Computed values

Within PBEsol, WMoIrAg (No. 25) is found to have a V/N of 15.1 Å³/atom.